* W (110), bare, tricarbonyl(cycloheptatriene)molybdenum adsorbed on a full inhibitor layer of ethanol (bound by EtOH → C2H5O* + ½ H2; 6.7 per nm²), less one molecule per cell,, 1.48 nm² cell, gas at 10 Pa: transition-state theory on r2SCAN+rVV10 (remark: not checked against measurements; it binds more strongly between the inhibitors; rates may be too high at low temperature; the reference layer relaxed to a lower form; with estimated vibrations) log10 of the equilibrium fractional coverage by the intact molecule, ignoring reactions (250 °C) -9.7
* bare TiN(100), reaction MoO2(acac)2 → C10H13MoO6* + H* (by C-H scission, on the surface's metal atoms; MoO2(acac)2 = bis(acetylacetonato)dioxomolybdenum), 1.78 nm² cell: r2SCAN+rVV10 (remark: crowded by its periodic images) C-H distance at the transition state (a bond that the reaction breaks) 1.64 Å, lower bound on the transition state's imaginary frequency 1113 cm-1, zero-point correction to the transition-state energy (relative to the separated reactants) -0.17 eV
* amorphous SiO2 surface bearing 4.1 OH groups per nm², reaction O-H* + SiH2I2 → O-SiH2I* + HI at a full inhibitor layer of (dimethylamino)trimethylsilane (bound by SiMe3(NMe2) + H* → SiC3H9* + C2H7N; 2.8 per nm²), less one molecule per cell,, 1.45 nm² cell: ωB97M-V//r2SCAN+rVV10 (remark: not checked against measurements; one patch of a glass that a learned potential made; the slab has a lower form) reaction energy (from the separated reactants to the adsorbed products) -0.55 eV, reaction energy (from the separated reactants to the separated products) -0.34 eV
* amorphous HfO2 with 6.7 OH per nm², reaction O-H* + Hf(NMe2)4 → O-Hf(NMe2)3* + HNMe2 (Hf(NMe2)4 = tetrakis(dimethylamido)hafnium) at a full inhibitor layer of HCOOH (bound by HCOOH + OH* → CHO2* + H2O; 6.7 per nm²), less one molecule per cell,, 1.19 nm² cell, gas at 10 Pa: transition-state theory on optB88-vdW//r2SCAN+rVV10 (remark: not checked against measurements; a lower path may exist; an unconfirmed saddle; one patch of a glass that a learned potential made; other bonds change too; the inhibitors move aside, over an unknown barrier; with estimated vibrations) Arrhenius activation energy of the reaction from the adsorbed state (250 °C) 0.28 eV, log10 of the rate constant of the reaction from the adsorbed state in s⁻¹ (250 °C) 10.4, log10 of the reverse rate constant in s⁻¹ (250 °C) 11.6, log10 of the reaction probability per collision (250 °C) -1.0
* Ru (0001), bare, reaction C7H15F3NSi* → CH2* + C6H13F3NSi* at a full inhibitor layer of (dimethylamino)dimethyl(3,3,3-trifluoropropyl)silane (bound by SiMe2(C2H4CF3)(NMe2) → SiC7H15NF3* + ½ H2; 1.9 per nm²), 1.57 nm² cell: transition-state theory on rev-vdW-DF2//r2SCAN+rVV10 (remark: r2SCAN+rVV10 missed its lab check on layers' densities and losses; the products may lie far above their lowest places; with estimated vibrations) log10 of the reverse rate constant in s⁻¹ (250 °C) 7.9
* bare Cu(111), reaction Hf(OiPr)4 → C12H27HfO4* + H* (by C-H scission; Hf(OiPr)4 = tetraisopropoxohafnium) at a full inhibitor layer of butanethiol (bound by BuSH → C4H9S* + ½ H2; 6.1 per nm²), 1.48 nm² cell, gas at 10 Pa: transition-state theory on optB88-vdW//r2SCAN+rVV10 (remark: not checked against measurements; a surface atom is drawn up, over an unknown barrier; from a constrained structure, not a true saddle; with estimated vibrations) log10 of the rate constant of the reaction from the adsorbed state in s⁻¹ (250 °C) -18.9, log10 of the reaction probability per collision (250 °C) -29.9
* Mo (110), bare, H2 adsorbed on a full inhibitor layer of methanesulfonic acid (bound by MeSO3H → CH3SO3* + ½ H2; 5.9 per nm²), 1.54 nm² cell: rev-vdW-DF2//r2SCAN+rVV10 (remark: r2SCAN+rVV10 missed its lab check on layers' densities and losses) molecular adsorption energy (negative if bound) -0.24 eV